According to r²SCAN+rVV10, the band of the antisymmetric deformation of CH3 bonded to N (the higher in wavenumber of 2 such; 3 modes per cell) at the reacting site after the step O-Hf(C5H5)(NMe2)2* → O-HfH(C5H5)(NMe2)* + MeN=CH2 (earlier: HfCp(NMe2)3 binds at O-H and loses NMe2 as HNMe2) on hydroxylated (101) face of α-cristobalite SiO₂ with 4.9 OH nm⁻² present as single silanols (1.6 nm² cell) (remark: such values missed their lab check in r2SCAN+rVV10; the product may have lower forms) has a harmonic wave number of the lowest-energy mode in the band of 1476 cm-1 and a highest harmonic normal-mode frequency within the band of 1508 cm-1.
According to r²SCAN+rVV10, the band of the bend of SiH bonded to Ge and two Si (2 modes per cell) at the reacting site after the step GeH3* → GeH* + H2(g) (at two bonded surface atoms (Ge-GeH3 and Ge-H)) on Si(110) covered with hydrogen except at the reacting site (1.3 nm² cell) (remark: the product may have lower forms) has a harmonic wave number of the lowest-energy mode in the band of 623 cm-1 and a highest harmonic normal-mode frequency within the band of 643 cm-1.